Computed values

Within r²SCAN+rVV10, a gain peak (mostly the antisymmetric N-H stretch of NH2 bonded to Si) in the infrared difference spectrum (after less before, reacting groups only, field normal to the surface, 20 cm-1 line width) of the step N-H* + HfCl4 → N-HfCl3* + HCl on Si(100)-(2×1):H,NH2 (one of each per dimer, NH2 at the same end of every dimer in a row) (lateral cell size 1.2 nm²) (remark: not checked against measurements; this method's intensities are noisy on Si and Ge, and weak ones by twofold or more; the product may have lower forms) is found to have an IR intensity gain per cell, expressed as a single line of equal peak height of 1.4 km/mol.